Calculated properties

## Au4 In3 Zn1 in P4/mmm
DFT-r2SCAN results
theoretical band gap: 0.00 eV

## Al1 As1 B1 Sb1 in R3m, under 2 GPa pressure
HSEsol results
electronic DOS in a window of about ±0.2 eV centered on the Fermi energy: 0.232 states/eV per atom
average electron speed at the Fermi level: 11.72 10⁵ m/s

## Bi1 Ge1 Mg2 P3 Si1 in P1
DFT-r2SCAN results
E_form: -0.29 eV atom⁻¹

## NbS2 in P63/mmc
DFT (LDA) results
electronic DOS in a window of about ±0.4 eV centered on the Fermi energy: 0.574 states/eV per atom

## La3 O6 Y1 in Cm
DFT-r2SCAN results
mean bond length at the La site for 7-fold coordination: 2.516 angstrom
mean bond length at the Y site for 7-fold coordination: 2.445 angstrom

## Ac1 O6 Sc1 W1 in P312
optB88-vdW results
theoretical band gap: 3.18 eV

## Cu1 S1 in Pmmn
rVV10 results
electronic DOS in a window of about ±0.2 eV centered on the Fermi energy: 0.991 states/eV per atom
average electron speed at the Fermi level: 3.208 10⁵ m/s

## Ti2VAu in P42/mmc
HISS results
min. optical phonon freq. at Γ (imag. as negative): -191.9 cm-1

## Bi1 Br1 Se1 in R3m
rev-vdW-DF2 results
mass density: 6.340 g/cm^3
average nearest-neighbor distance: 2.933 angstrom
a-axis lattice constant: 4.140 angstrom
lattice constant c: 19.47 angstrom
⟨d⟩ from the Bi site to its 6 NNs: 2.970 angstrom
experimental value: Bi1 Br1 Se1 (Pnma): density 6.94 g/cm³ (298 K, X-ray)

## Au1 Ba2 Si1 in R3m
MS-B86bl results
average volume per atom: 39.6 Å^3/atom

## Bi1 La1 O4 in C2/c
DFT-PBEsol results
average volume per atom: 14.7 Å^3/atom

## Bi4Se4I3Br in Cm
HSE06+D3(BJ) results
electron effective mass: 0.24 m0

## As1 Cs1 P2 Zn4 in P4/mmm, lattice parameters set to CsCd₄P₂As values
r²SCAN+D3(BJ) results
electronic DOS in a window of about ±0.2 eV centered on the Fermi energy: 0.135 states/eV per atom

## SrPtO3 in Imma, +2% biaxial strain in the (100) plane, other dimensions held
HISS results
theoretical band gap: 2.15 eV

## C2 Hf2 Nb1 in R-3m
DFT-HSE06 results
theoretical band gap: 0.00 eV

## Ge1 Mg4 N8 Si3 in P1, ε_[010] = +1.2%, uniaxial
DFT-r2SCAN results
maximum distance from Si to its first-shell neighbors: 1.774 angstrom
⟨ε⊥⟩: -0.310 %

## Hg4 Mg1 Se4 Te1 in Imm2
r²SCAN+rVV10 results
average volume per atom: 29.6 Å^3/atom

## In5As3SO2 in Pmm2, +0.8% uniaxial strain along [100]
PET-OMat-S (machine-learned potential) results
average volume per atom: 27.4 Å^3/atom

## NaHf2N3 in P-3m1, -0.5% biaxial strain in the (0001) plane
BLYP results
min. optical phonon freq. at Γ (imag. as negative): 60.55 cm-1

## Ga2 Mg1 O6 Si1 in I4/m
MS-PBEl results
E_form: -1.76 eV atom⁻¹

## Al2 Au2 Ga1 Ni1 Ti3 in Amm2
DFT-r2SCAN results
mass density: 8.534 g/cm^3
average nearest-neighbor distance: 2.564 angstrom
a-axis lattice constant: 3.162 angstrom
unit cell dimension b: 12.36 angstrom
lattice constant c: 7.168 angstrom
⟨d⟩ from the Au site to its 11 NNs: 2.812 angstrom

## In1 Na1 Se2 in P-3m1, ε_biax = -1% in the (0001) plane
HISS results
theoretical min. direct gap: 2.516 eV

## As1 Ga3 In1 Sb3 in Cm, under 3 GPa pressure
DFT-r2SCAN results
electronic DOS in a window of about ±0.2 eV centered on the Fermi energy: 0.351 states/eV per atom

## As1 Ga3 In1 N1 P2 in Pmm2, (001)-plane biaxial strain: +3%, cell clamped out of plane
DFT-r2SCAN results
average nearest-neighbor distance: 2.231 angstrom
minimum first-shell distance around Ga: 1.999 angstrom
maximum distance from Ga to its first-shell neighbors: 2.456 angstrom